Task: estimate the transition-state theory on HSE06-D3(BJ)//r2SCAN+rVV10 result for tricarbonyl(trimethylenemethane)ruthenium adsorbed on a full inhibitor layer of (dimethylamino)trimethylsilane (bound by SiMe3(NMe2) → SiC3H9* + C2H6N*; 0.8 per nm²) on clean a-HfO2 surface (10 Pa gas pressure, 1.19 nm² cell) (remark: not checked against measurements; one patch of a glass that a learned potential made; with estimated vibrations).
Answer: log10 θeq of the intact molecule at 250 °C, neglecting reactions -3.3